## Ti₃S₂Se₃Te (#156)
HSE12s+SOC results
computed band gap Eg: 0.00 eV

## TlSe-type In₀.₅Ga₀.₅Te (#140), (110) in-plane biaxial strain of +2%
DFT (PBEsol) results
strain energy: 4.534 meV per atom
mean biaxial stress (tension positive): 1.224 GPa

## CsRb₂SbF₆ (#146)
DFT (r2SCAN) results
atomic volume: 21.5 Å³ per atom

## intermetallic Mg₅Zr₃ (#139)
rev-vdW-DF2 results
E_f: 0.09 eV atom⁻¹

## intermetallic Al₆CuNi₅ (#71)
DFT (PBEsol) results
ρ: 5.181 g/cm3
nearest-neighbor distance averaged over all atoms: 2.428 Å
a-axis length: 4.939 Å
b-axis length: 8.011 Å
lattice parameter c: 8.407 Å
average distance between Cu and its 10 nearest neighbours: 2.463 Å

## ordered FrRb₃Te₀.₅Se₁.₅ (#42)
DFT (PBEsol) results
static k value: 6.6

## intermetallic YPd (#63), uniaxial strain ε = +2.4% along [010]
hybrid DFT (HSE06) results
computed band gap Eg: 0.00 eV

## MgAuZn₂Se₄ (magnesium gold zinc selenide) (#121), (001) in-plane biaxial strain of +2.4%
DFT (PBEsol) results
computed band gap Eg: 0.00 eV

## Ba2CuO3 (Immm)
DFT-LDA results
DOS within ~0.4 eV of EF: 0.131 states/eV per atom

## AgTaO₃ (silver tantalum oxide) (#167)
LDA+U results
computed band gap Eg: 1.84 eV

## intermetallic SrTiIr (#129)
DFT (PBEsol) results
ρλ product along [001]: 72.34 10⁻¹⁶ Ω m²

## CaLa₂TiO₆ (calcium lanthanum titanium oxide) (#146)
HSE06+BSE results
remark: doubtful
binding energy of the first direct exciton: 0.878 eV
lowest dipole-allowed exciton energy: 4.492 eV
real part of the complex refractive index at 589 nm with excitonic effects: 2.232

## NaAg3Sr2S4 (Cm)
PET-OMat-S (machine-learned potential) results
Debye temperature from elastic constants: 261.0 K

## Ag₅SnSb (silver tin antimonide) (#123)
r2SCAN+SOC results
computed band gap Eg: 0.00 eV

## RbTlCuAuI4 (C2), -0.5% uniaxial strain along [100]
HSE12s results
atomic volume: 42.1 Å³ per atom

## corundum-type V₂O₃ (#167), uniaxial ε_[0001] = +2.4%, ε⊥ = 0
DFT (PBEsol) results
remark: doubtful; without LO-TO splitting
highest optical phonon frequency at Γ: 598 cm-1

## ordered LiGa₀.₅Al₀.₅O₂ (#82)
hybrid DFT (HSE06) results
E_f: -2.45 eV atom⁻¹

## LuCu4Ga (Cmmm)
DFT (r2SCAN) results
DOS within ~0.2 eV of EF: 0.427 states/eV per atom
polarization-averaged intraband plasma energy: 6.635 eV
(ρλ)_avg over directions: 8.982 10⁻¹⁶ Ω m²

## MgCd₂AsClI₂ (#6)
DFT (PBEsol) results
G_VRH: 6.77 GPa
Young's modulus (Voigt–Reuss–Hill average): 18.20 GPa
Poisson's ratio νH in the Hill approximation: 0.344
longitudinal sound velocity vl (polycrystalline): 2.570 km/s
aggregate shear-wave velocity VS: 1.254 km/s

## intermetallic CdPdAu₆ (#139)
DFT (PBEsol) results
incompressibility: 164 GPa

## RbNaCaH4 (I4mm)
rev-vdW-DF2 results
electron effective mass m*: 0.96 m0

## tetragonal Mn₃Ga, uniaxial ε_[001] = +2%, ε⊥ = 0
DFT (r2SCAN) results
remark: without LO-TO splitting
highest optical phonon frequency at Γ: 253 cm-1

## WMo3Se4Te4 (P3m1), +3.38% shear strain between [1-100] and [11-20]
r2SCAN+D3(BJ) results
strain energy: 5.071 meV per atom
shear stress: 2.098 GPa

## intermetallic BaMg₂Zn (#160)
hybrid DFT (HSE06) results
remark: doubtful: it includes the strain energy of another functional's geometry
E_f: -0.07 eV atom⁻¹